According to DFT-LDA, O substituting for Cl (site 2 of 3) in MoSCl3 [P-1] (1 in 24) has a total spin moment m_s of the cell of 7 Bohr magnetons and a largest single-site spin moment (m_max) of 0.910 Bohr magnetons.

According to HSE, orthorhombic NiAl₇Cu₄O₁₆ [C222₁] (middle pair) (remark: doubtful) has a total spin moment m_s of the cell of 6 Bohr magnetons and a largest single-site spin moment (m_max) of 0.884 Bohr magnetons.

At the HSE level, a neutral vacancy on the silver sublattice (V_Ag) in monoclinic GaCrAg₂O₄ [C2/m] (32-atom cell) (remark: doubtful) shows a total spin moment m_s of the cell of 0.000 Bohr magnetons and a largest single-site spin moment (m_max) of 2.575 Bohr magnetons.

According to optB88-vdW, Rh substituting for Ti in rutile TiO2 [P42/mnm] (1 in 16) has a total spin moment m_s of the cell of 1 Bohr magnetons and a largest single-site spin moment (m_max) of 0.503 Bohr magnetons.

According to AM05, a neutral vacancy on the aluminum sublattice (V_Al) (4-fold site) in theta-aluminum oxide (30-atom cell) has a total spin moment m_s of the cell of 3 Bohr magnetons and a largest single-site spin moment (m_max) of 0.639 Bohr magnetons.

At the GGA-PBEsol level, the neutral iodine self-interstitial (Iᵢ) in trigonal FeBaO₆I [P312] (27-atom cell) (remark: not the ground state) shows a total spin moment m_s of the cell of 14 Bohr magnetons and a largest single-site spin moment (m_max) of 3.760 Bohr magnetons.

At the r²SCAN+D3(BJ) level, Sb substituting for S (site 2 of 6) in ZrSnPtS6 [P3m1] (1 in 24) (remark: doubtful) shows a total spin moment m_s of the cell of 0.375 Bohr magnetons and a largest single-site spin moment (m_max) of 0.137 Bohr magnetons.

According to r²SCAN+D3(BJ), a neutral vacancy on the chlorine sublattice (V_Cl) in orthorhombic PdRb₂F₂Cl₂ [Pmm2] (28-atom cell) has a total spin moment m_s of the cell of 1 Bohr magnetons and a largest single-site spin moment (m_max) of 0.652 Bohr magnetons.

According to GGA-PBEsol, germanium incorporated on the arsenic sublattice (Ge_As) (site 1 of 2) in hexagonal Al₃PAs₂ [P6₃mc] (1 in 16) (remark: doubtful: the moment doesn't fit the electron count, so bands are partly filled on this k-mesh) has a total spin moment m_s of the cell of 0.556 Bohr magnetons and a largest single-site spin moment (m_max) of 0.111 Bohr magnetons.

At the GGA-PBEsol level, iron incorporated on the germanium sublattice (Fe_Ge) in tetragonal ScGeNbO₆ [P4₂nm] (12.5% Fe) shows a total spin moment m_s of the cell of 4 Bohr magnetons and a largest single-site spin moment (m_max) of 2.976 Bohr magnetons.

According to GGA-PBEsol, nitrogen incorporated on the oxygen sublattice (N_O) (site 1 of 3) in orthorhombic MnMg₃O₄ [Pmmm] (1 in 16) (remark: doubtful) has a total spin moment m_s of the cell of 0.003 Bohr magnetons and a largest single-site spin moment (m_max) of 4.243 Bohr magnetons.

According to r²SCAN, a neutral Ba interstitial in BaPbOsO6 [P312] (27-atom cell) has a total spin moment m_s of the cell of 1.999 Bohr magnetons and a largest single-site spin moment (m_max) of 0.503 Bohr magnetons.